Simulation summary

Compound, Case, Method, Remark, BDE at 0 K [eV]
gas-phase dissociation Si(iBu)Cl2 → SiCl2 + iBu, -, CCSD(T)//ωB97X-D3(BJ), not checked against measurements, 1.94
vapor-phase elimination of atomic H from TaH3 to give TaH2, -, ωB97M-V//ωB97X-D3(BJ), not checked against measurements; a ground state's spin is unsure, 3.21
the gas-phase dissociation TiCl3(acac) → TiCl3 + acac, acac: acetylacetonato, PBE0-D3(BJ)//ωB97X-D3(BJ), not checked against measurements, 3.74
the gas-phase dissociation AsOF → AsF + O, -, CCSD(T)//ωB97X-D3(BJ), not checked against measurements, 5.57
gas-phase dissociation SiH2(NMe3) → SiH2 + NMe3, -, r2SCAN-D4//ωB97X-D3(BJ), not checked against measurements, 1.49
the gas-phase dissociation GaMe2(OH) → GaMe(OH) + CH3, -, r2SCAN-D4//ωB97X-D3(BJ), not checked against measurements, 2.91
gas-phase dissociation Nb(O)Me2 → NbMe2 + O, -, B2GP-PLYP-D3(BJ)//ωB97X-D3(BJ), not checked against measurements, 7.96
the gas-phase dissociation SbH2I → SbHI + H, -, ωB97M-V//ωB97X-D3(BJ), not checked against measurements, 2.65
vapor-phase elimination of atomic Cl from LaCl3(C2H4) to give LaCl2(C2H4), -, B2GP-PLYP-D3(BJ)//ωB97X-D3(BJ), not checked against measurements, 4.83
gas-phase dissociation InMe2I → InMe2 + I, -, CCSD(T)//ωB97X-D3(BJ), not checked against measurements, 3.16
gas-phase dissociation Mo(NtBu)Br → Mo(NtBu) + Br, -, r2SCAN-D4//ωB97X-D3(BJ), not checked against measurements; a ground state's spin is unsure, 4.87
vapor-phase elimination of atomic F from POF3 to give POF2, -, CCSD(T)//ωB97X-D3(BJ), not checked against measurements, 6.13
the gas-phase dissociation Al(OAc)3 → Al(OAc)2 + OAc, -, PBE0-D3(BJ)//ωB97X-D3(BJ), not checked against measurements, 5.69
gas-phase dissociation BH3(SMe2) → BH2(SMe2) + H, -, ωB97M-V//ωB97X-D3(BJ), not checked against measurements, 4.05
gas-phase dissociation SnCl(NMe2)2 → Sn(NMe2)2 + Cl, -, B2GP-PLYP-D3(BJ)//ωB97X-D3(BJ), not checked against measurements, 2.20
the gas-phase dissociation LaI2(OH) → LaI(OH) + I, -, r2SCAN-D4//ωB97X-D3(BJ), not checked against measurements, 3.89